{"formula": "GeP4SiZn2", "sg": "I-4", "xc": "PBE0", "calculated bandgap [eV]": 2.55}
{"formula": "Cd2SbAsS4Br2", "sg": "Cm", "xc": "GGA-PBEsol", "mean atomic volume [Å3/atom]": 23.3}
{"formula": "N3NbTa2", "sg": "P-62c", "xc": "r²SCAN", "mean atomic volume [Å3/atom]": 11.4}
{"formula": "BaGe2O6Pb", "sg": "Fm-3m", "xc": "LDA", "mean atomic volume [Å3/atom]": 11.4}
{"formula": "Rb3Sc3Te4Se2", "sg": "C2/m", "xc": "PET-MAD-S 1.6 (machine-learned potential)", "mean atomic volume [Å3/atom]": 32.0}
{"formula": "FeMn2Ni9", "sg": "P-3m1", "xc": "r²SCAN", "ΔE_f [eV per atom]": -0.19}
{"formula": "SrCaAuSb", "sg": "F-43m", "xc": "HSE06", "calculated bandgap [eV]": 0.70}
{"formula": "Y2CS", "sg": "R3m", "case": "-0.75% biaxial strain in the (11-20) plane", "xc": "GGA-PBEsol", "mean atomic volume [Å3/atom]": 18.3}
{"formula": "CoCu5", "sg": "P4/mmm", "xc": "r2SCAN+rVV10", "calculated bandgap [eV]": 0.00}
{"formula": "Ca4Cl5P", "sg": "C2/m", "xc": "GGA-PBEsol", "Debye temperature Θ_D from the average sound velocity [K]": 272.3}
{"formula": "InTa3", "sg": "Pm-3n", "case": "at 6 GPa", "xc": "SG4", "mean atomic volume [Å3/atom]": 17.8}
{"formula": "BaN2Ti", "sg": "I-42d", "xc": "r²SCAN", "static relative permittivity": 21.8}
{"formula": "Ti2Pt2GeSi", "sg": "R3m", "xc": "HSE06", "calculated bandgap [eV]": 1.68}
{"formula": "NbO10P2Ta", "sg": "Amm2", "xc": "HISS", "mean atomic volume [Å3/atom]": 13.3}
{"formula": "Mg2ScSn", "sg": "P4/mmm", "case": "+2.4% biaxial strain in the (001) plane", "xc": "GGA-PBEsol", "remark": "without LO-TO splitting", "highest-frequency Γ mode without LO–TO splitting [cm-1]": 264}
{"formula": "Zr2PdN", "sg": "R3m", "xc": "r2SCAN+rVV10", "ΔE_f [eV per atom]": -1.23}
{"formula": "Fr2NbOF5", "sg": "I4mm", "xc": "r²SCAN", "wavenumber of the lowest-lying optical phonon at the Brillouin zone centre (negative if imaginary) [cm-1]": 40.52, "mean high-frequency relative permittivity": 2.233, "static refractive index n(0) averaged over directions": 1.494, "signed birefringence (n_ε − n_ω)": 0.034}
{"formula": "SeTi3", "sg": "Cmcm", "xc": "GGA-PBEsol", "wavenumber of the lowest-lying optical phonon at the Brillouin zone centre (negative if imaginary) [cm-1]": 97.21}
{"formula": "CuNiSb", "sg": "F-43m", "xc": "HSE06", "remark": "without LO-TO splitting", "highest-frequency Γ mode without LO–TO splitting [cm-1]": 238}
{"formula": "Pb4SSe2Te", "sg": "R3m", "xc": "LDA", "calculated bandgap [eV]": 0.37}
{"formula": "dilead trioxide (Pb2O3)", "sg": "P21/c", "case": "at 12 GPa", "xc": "r²SCAN", "lattice parameter a [angstrom]": 7.324, "lattice constant b [angstrom]": 5.515, "lattice parameter c [angstrom]": 7.576, "calculated density [g/cm^3]": 10.92, "mean nearest-neighbour (NN) spacing [angstrom]": 2.143, "d_min(Pb–first shell) [angstrom]": 2.073, "lab value": "Pb2O3 (monoclinic, P21/c) at ambient pressure: density = 10.05 g/cm³"}
{"formula": "lithium gallium disulfide (LiGaS2)", "sg": "I-42d", "case": "on the lattice of LiInS2", "xc": "r²SCAN", "remark": "without LO-TO splitting", "highest-frequency Γ mode without LO–TO splitting [cm-1]": 320}
{"formula": "Al6P5As", "sg": "C222", "case": "+1.6% uniaxial strain along [010]", "xc": "r²SCAN", "remark": "without LO-TO splitting", "highest-frequency Γ mode without LO–TO splitting [cm-1]": 455}
{"formula": "TiMoGe4", "sg": "C2/m", "xc": "GAM", "ΔE_f [eV per atom]": -0.42}